Computed values

Compound, Symmetry, System, Method, Remark, Surface energy σ [J/m2]
niobium monophosphide (NbP), #109, "(110) face, 7.0 Å film", PBE, doubtful: it includes the strain energy of another functional's geometry, 2.16
MoAlB MAB phase(001), #63, 7.7 Å film, PBEsol, -, 3.06
Cu3SbSe4(100), #121, 11.3 Å film, WC, doubtful: it includes the strain energy of another functional's geometry, 0.83
CoNiGeSi(110), #25, 8.9 Å film, r2SCAN, doubtful: it includes the strain energy of another functional's geometry, 1.10
GeSiO4(010), #18, 7.0 Å film, rigid-ion Morse (force field), -, 2.00
MgAl5, C2/m, "(010) surface, 5.8 Å film", SevenNet-0 (machine-learned potential), -, 0.69
alpha-LiBi(110), -, 7.1 Å film, PBEsol, -, 0.49
YCuCoP2(100), #119, 3.9 Å film, MACE-MPA-0 (machine-learned potential), -, 1.19
In2PAs, R3m, "(11-20) surface, 6.4 Å film", PET-OMAD-S (machine-learned potential), -, 0.63
AuGa, Pnma, "(001) surface, 6.3 Å film", PET-MAD-S 1.6 (machine-learned potential), -, 0.85
RuNiSi2(110), #123, 4.1 Å film, SevenNet-l3i5 (machine-learned potential), -, 1.13
Ba2S3(110), #109, 8.3 Å film, optB88-vdW, doubtful: it includes the strain energy of another functional's geometry, 0.60
InGaS3(10-10), #155, 5.5 Å film, PBE, doubtful: it includes the strain energy of another functional's geometry, 0.05
zinc(II) oxide (ZnO), #136, "(100) face, 5.5 Å film", MACE-MPA-0 (machine-learned potential), -, 0.53
baddeleyite-type NbNO(001), -, 5.1 Å film, PBE, doubtful: it includes the strain energy of another functional's geometry, 1.09
Zn5S3Se2(11-20), #160, 3.8 Å film, PET-MAD-S 1.6 (machine-learned potential), -, 0.39